Computed values

At the RPBE level, the (102) face of LaPdGa₆ (P4/mmm, no. 123) shows a RPBE-calculated carbon adsorption energy ΔE_C* of 3.45 eV, a ΔE_CH₃* (RPBE) of 0.67 eV and an energy of adsorption of C minus that of CH₃ using the Hammer–Hansen–Nørskov revised PBE (RPBE) functional of 2.78 eV.

According to RPBE, the (102) face of UCoAs₂ (P4/nmm, no. 129) has a RPBE-calculated carbon adsorption energy ΔE_C* of 2.399 eV, a ΔE_CH₃* (RPBE) of 0.33 eV and an energy of adsorption of C minus that of CH₃ using the Hammer–Hansen–Nørskov revised PBE (RPBE) functional of 2.07 eV.

According to RPBE, the (110) face of Cr3Si-type Mo₃Sn has a RPBE-calculated carbon adsorption energy ΔE_C* of 1.13 eV, a RPBE-calculated oxygen adsorption energy ΔE_O* of -0.94 eV and a difference in energy of adsorption (C minus O) at the GGA-RPBE level of 2.07 eV.

According to RPBE, the (112̄1) face of PrHgTl (P6̄2m, no. 189) has a RPBE-calculated carbon adsorption energy ΔE_C* of 2.20 eV.